First-principles data

Calculations on Al₄Mo (space group I4/m) with r²SCAN (remark: doubtful: the cell is unstable against strain in DFT) yield an elastic constant C11 of 130.1 GPa, an elastic constant C12 of 176.6 GPa, an elastic constant C13 of 96.40 GPa, an elastic constant C33 of 211.5 GPa and an elastic constant C44 of 55.01 GPa.
With SevenNet-l3i5 (machine-learned potential), we obtain for ScLiO₂ (space group R3̄m) (remark: doubtful: the cell is unstable against strain in DFT) an elastic constant C11 of 209.3 GPa, an elastic constant C12 of 65.69 GPa, an elastic constant C13 of 30.08 GPa, an elastic constant C33 of 263.0 GPa and an elastic constant C44 of -18.58 GPa.
With PET-OMat-S (machine-learned potential), we obtain for WZrRuN₂ (space group R3m) an elastic constant C11 of 331.8 GPa, an elastic constant C12 of 221.0 GPa, an elastic constant C13 of 190.8 GPa, an elastic constant C33 of 381.6 GPa and an elastic constant C44 of 4.00 GPa.
Calculations on AlRh₄Ti₅ (space group P4/mmm) with PET-OMat-S (machine-learned potential) yield an elastic constant C11 of 158.1 GPa, an elastic constant C12 of 201.3 GPa, an elastic constant C13 of 120.5 GPa, an elastic constant C33 of 240.1 GPa and an elastic constant C44 of 48.19 GPa.